Simulation summary

rutile TiO2 with 1 Gd for Ti and 1 interstitial H in 8 formula units, lowest arrangement found, stress-free, space group P1, the ideal rutile cell's axes a ≤ b, single domain at 0 K and fixed strain / r²SCAN+rVV10 with PBEsol's Born charges and ε∞ (remark: this method missed its lab check; the cell is polar, so this may be a frozen ferroelectric's response; undoped rutile TiO2 comes out much too soft) / mean static permittivity: 60.2 / static permittivity along a: 53.7 / static permittivity along b: 59.8 / static permittivity along c: 66.9